DFT results

Al₂GeS(110) slab (space group I4̄2d)
functional: the study of adsorption in HSE06+D4 (starting from r2SCAN's structures)
E_ads(H) from HSE06+D4: -0.13 eV

Ba₃V₂O₈(0001) slab (space group R3̄m)
functional: the study of adsorption in HSE06+D4 (starting from r2SCAN's structures)
E_ads(H) from HSE06+D4: 0.66 eV

Ti₃SiN₂(101̄0) slab (space group P6₃/mmc)
functional: the study of adsorption in HSE06+D4 (starting from r2SCAN's structures)
E_ads(H) from HSE06+D4: -0.23 eV
OH adsorption energy (HSE06+D4): -1.33 eV
HSE06+D4 adsorption energy difference ΔE_H* − ΔE_OH*: 1.10 eV

HfTi₄N₄(001) slab (space group I4/m)
functional: the study of adsorption in HSE06+D4 (starting from r2SCAN's structures)
E_ads(H) from HSE06+D4: -0.64 eV
OH adsorption energy (HSE06+D4): -1.67 eV
HSE06+D4 adsorption energy difference ΔE_H* − ΔE_OH*: 1.03 eV

ordered Zr₀.₅Ti₀.₅N(101̄4) slab (space group R3̄m)
functional: the study of adsorption in HSE06+D4 (starting from r2SCAN's structures)
E_ads(H) from HSE06+D4: -0.22 eV
E_ads(S) from HSE06+D4: -1.71 eV
difference in adsorption energies ΔE_ads(H) − ΔE_ads(S) from D4-corrected HSE06: 1.49 eV

Cu₂GeTe₃(101) slab (space group Imm2)
functional: the study of adsorption in HSE06+D4 (starting from r2SCAN+rVV10's structures)
remark: on one of two sides that nearly tie
E_ads(H) from HSE06+D4: -0.28 eV

Ta3NbCo2 (space group Fmm2), (131) surface
functional: the study of adsorption in HSE06+D4 (starting from r2SCAN's structures)
remark: on one of two sides that nearly tie
E_ads(H) from HSE06+D4: -1.28 eV
CH₃ adsorption energy (HSE06+D4): -0.57 eV
HSE06+D4 adsorption energy difference ΔE_H* − ΔE_CH₃*: -0.71 eV

TaPt₂(001) slab (space group Cmcm)
functional: the study of adsorption in HSE06+D4 (starting from r2SCAN's structures)
E_ads(H) from HSE06+D4: -0.63 eV

NbIrB₃(131) slab (space group Cmcm)
functional: the study of adsorption in HSE06+D4 (starting from r2SCAN's structures)
E_ads(H) from HSE06+D4: -0.57 eV

Mg2ZnO3 (space group Cmc21), (110) surface
functional: the study of adsorption in HSE06+D4 (starting from r2SCAN's structures)
remark: at this coverage
E_ads(H) from HSE06+D4: 0.781 eV

Ti2VMo2 (space group R-3m), (11-20) surface
functional: the study of adsorption in HSE06+D4 (starting from r2SCAN's structures)
E_ads(H) from HSE06+D4: -1.27 eV
E_ads(N) from HSE06+D4: -2.65 eV
difference in adsorption energies ΔE_ads(H) − ΔE_ads(N) from D4-corrected HSE06: 1.37 eV

ordered NiGe₀.₇₅Si₀.₂₅(012) slab (space group P2₁/m)
functional: the study of adsorption in HSE06+D4 (starting from r2SCAN's structures)
E_ads(H) from HSE06+D4: -0.61 eV
CH₃ adsorption energy (HSE06+D4): -0.44 eV
HSE06+D4 adsorption energy difference ΔE_H* − ΔE_CH₃*: -0.17 eV